Calculated properties

tetragonal Pt$_2$CuAl [I4/mmm]
functional: GGA-PBEsol
remark: without LO-TO splitting
highest optical phonon frequency at Γ: 289 cm⁻¹

Ba3Sc2Bi4 [C2/m]
functional: GGA-PBEsol
remark: without LO-TO splitting
highest optical phonon frequency at Γ: 237 cm⁻¹